compound; system; method; remark; result
unsupported (110) nanosheet comprising 7 cationic layers of orthorhombic Pca21-ZrO₂; polar c axis, bare surfaces; r²SCAN+rVV10; not checked against measurements; mean cation Bader charge in cation layer 7 (counted from the face with the higher vacuum level) 2.59 e
a free-standing (011) film of 8 cation layers cut from polar orthorhombic (Pca21) Hf0.5Zr0.5O2; polar axis c, Hf and Zr in alternate planes, 1×2 cell, with 3 × (F⁻ added on the positive face and O replaced by F on the negative face) per 75 Å² cell; r²SCAN+rVV10; not checked against measurements; "mean cation Bader charge in cation layer 7 (counted from the polarization's positive face) 2.67 e; mean cation Bader charge in cation layer 8 (counted from the polarization's positive face) 2.64 e"
unsupported (101) nanosheet comprising 8 cationic layers of orthorhombic Pca21-HfO₂; bulk polarization along c, 1×2 supercell, F⁻ bound to the positive termination and F in place of O on the negative one, 3 of each per 73 Å² cell; r²SCAN+rVV10; not checked against measurements; "mean cation Bader charge in cation layer 7 (counted from the polarization's positive face) 2.65 e; mean cation Bader charge in cation layer 8 (counted from the polarization's positive face) 2.62 e"